GeH₄ + Al(C₂H₅)₃ → GeH₃CH₂CH₃ + AlH(C₂H₅)₂ TS (ligand exchange, gas phase), singlet path by ωB97X-D3(BJ) => magnitude of the imaginary vibrational frequency 348 cm-1, Ge–Al distance for the extra bond between the two reactants 2.69 Å, Mayer bond index of the additional Ge–Al bond joining the two reactants 0.32, total Hirshfeld charge of the reactant 1 fragment 0.00 e
transition state of the gas-phase ligand exchange Ti(N(CH3)2)3Cp + AlCl3 → Ti(N(CH3)2)2CpCl + Al(N(CH3)2)Cl2, singlet path by ωB97X-D3(BJ) => magnitude of the imaginary vibrational frequency 60 cm-1, total Hirshfeld charge of the reactant 1 fragment 0.20 e
NbHF₄ + SiH₄ → NbH₂F₃ + SiH₃F TS (ligand exchange, gas phase), singlet path by ωB97X-D3(BJ) => magnitude of the imaginary vibrational frequency 284 cm-1, Nb–Si distance for the extra bond between the two reactants 3.03 Å, Mayer bond index of the additional Nb–Si bond joining the two reactants 0.23, total Hirshfeld charge of the reactant 1 fragment -0.02 e
AlN model cluster Al(OH)₂(H₂O)-NHAl(OH)₂(H₂O) at the second transition state of its aluminum–nitrogen bond scission by NH₃ in aqueous medium, 3 further explicit waters, etchant at 1 mol/L, a path on which the metal first binds the new group; at this point: Al-N breaks by B3LYP-D4/C-PCM => magnitude of the imaginary vibrational frequency 92 cm-1
transition state of the gas-phase protolysis Ru(C2H5)Cp(CO)2 + PH3 → Ru(PH2)Cp(CO)2 + C2H6, singlet path by ωB97X-D3(BJ) => magnitude of the imaginary vibrational frequency 912 cm-1, Ru–H distance for the extra bond between the two reactants 1.64 Å, Mayer bond index of the additional Ru–H bond joining the two reactants 0.36, total Hirshfeld charge of the reactant 1 fragment 0.05 e
activated complex in the gas-phase protolytic reaction between AlH(CH₃O)(CH₃) and CH₃OH that yields AlH(CH₃O)₂ and CH₄, singlet path by ωB97X-D3(BJ) => magnitude of the imaginary vibrational frequency 1308 cm-1, Al–H distance for the extra bond between the two reactants 1.80 Å, Mayer bond index of the additional Al–H bond joining the two reactants 0.15, total Hirshfeld charge of the reactant 1 fragment -0.04 e